First-principles data

compound  symmetry  case  functional  remark  result
KLuS2  R-3m  n-type carriers  r2SCAN + SOC  -  S at carrier concentration 1e+18 cm⁻³ and T = 900 K -680 μV K⁻¹; S at carrier concentration 1e+19 cm⁻³ and T = 900 K -482 μV K⁻¹; S at carrier concentration 1e+20 cm⁻³ and T = 900 K -288 μV K⁻¹; S at carrier concentration 1e+21 cm⁻³ and T = 900 K -118 μV K⁻¹
CsGaHO10P3  C2  n-type carriers  HSE06 + SOC  -  S at carrier concentration 1e+18 cm⁻³ and T = 900 K -543 μV K⁻¹; S at carrier concentration 1e+19 cm⁻³ and T = 900 K -346 μV K⁻¹; S at carrier concentration 1e+20 cm⁻³ and T = 900 K -163 μV K⁻¹
BaCaSn  Pnma  mobile holes (h⁺)  HSE06 + SOC  -  S at carrier concentration 1e+18 cm⁻³ and T = 900 K -153 μV K⁻¹; S at carrier concentration 1e+19 cm⁻³ and T = 900 K 260 μV K⁻¹; S at carrier concentration 1e+20 cm⁻³ and T = 900 K 287 μV K⁻¹; S at carrier concentration 1e+21 cm⁻³ and T = 900 K 120 μV K⁻¹
Ba2GeP2  P2_1/c  mobile holes (h⁺)  r2SCAN + SOC  The undoped crystal's own electrons and holes change the coefficient by 10 μV/K or more up to 10¹⁸ per cm³ at 600 K and up to 10¹⁹ at 900 K, and the second set's often at heavier doping and lower temperature too. Those values, of which some even have their sign reversed, hang on the gap, and on giving electrons and holes the same relaxation time. r2SCAN usually makes a gap too narrow. HSE06 gives these bands a gap of 0.94 eV  S at carrier concentration 1e+18 cm⁻³ and T = 900 K -159 μV K⁻¹; S at carrier concentration 1e+19 cm⁻³ and T = 900 K 289 μV K⁻¹; S at carrier concentration 1e+20 cm⁻³ and T = 900 K 307 μV K⁻¹; S at carrier concentration 1e+21 cm⁻³ and T = 900 K 122 μV K⁻¹